Co-Ag-Cu compound Co5Ag2Cu (P3m1, #156); LDA; density of electronic states g(E) within roughly 0.2 eV on either side of the Fermi level: 0.893 states/eV per atom; spin polarization near E_F: -58.23 %; maximum local spin moment: 1.561 μB
Ti-W-Rh compound TiWRh2 (P4/mmm, #123); PBEsol; formation energy from the elements: -0.4 eV per atom
karrooite (magnesium dititanate), +2% biaxial strain in the (001) plane; GFN1-xTB (tight binding); computed direct gap E_g,dir: 1.731 eV; vs measured: unstrained MgTi2O5 (pseudobrookite, Cmcm): band gap = 3.4 eV
ordered BaZr0.5Ti0.5O3 (Fm-3m, #225); MACE-MPA-0 (machine-learned potential); shear modulus (VRH average): 88.86 GPa; modulus of elasticity (Hill average): 223.7 GPa; elastic stiffness c11: 268.7 GPa; elastic stiffness c12: 97.06 GPa; elastic stiffness c44: 90.94 GPa; ν_VRH: 0.258
HfFeAl (Amm2); PBE; length of lattice vector a: 8.286 Å; b: 5.121 Å; c-axis lattice parameter: 8.779 Å
ordered In0.5Al0.5As0.25P0.25Sb0.5 (Pmm2, #25), -4.5% uniaxial strain along [100]; PET-MAD-S 1.6 (machine-learned potential); cell volume per atom: 27 Å3/atom
cerium zirconium oxide (Ce2ZrO6) (P-3m1, #164), +1.6% biaxial strain in the (0001) plane; PBE (remark: without LO-TO splitting); highest phonon wavenumber at q = 0 (without LO–TO splitting): 553 cm⁻¹
Zr2CN (R-3m, #166), on the lattice of Ti2CN; RPBE; computed band gap: 0.0 eV
hafnium zirconium niobium oxide (HfZr2NbO8) (P-4m2, #115); PBEsol (remark: doubtful); density of electronic states g(E) within roughly 0.4 eV on either side of the Fermi level: 0.253 states/eV per atom
ordered Cd0.5Zn0.5O (P3m1, #156), +3% shear strain between [0001] and [1-100]; PBE0; computed direct gap E_g,dir: 1.957 eV
titanium monoselenide (TiSe) (Pnma, #62), +2.4% uniaxial strain along [100]; PBEsol; density of electronic states g(E) within roughly 0.2 eV on either side of the Fermi level: 0.518 states/eV per atom; E_strain: 2.653 meV atom⁻¹; tension-positive uniaxial stress: 2.201 GPa
titanium tantalum niobium nitride (TiTaNb2N4) (P3m1, #156), +3% biaxial strain in the (0001) plane; PBEsol; cell volume per atom: 11 Å3/atom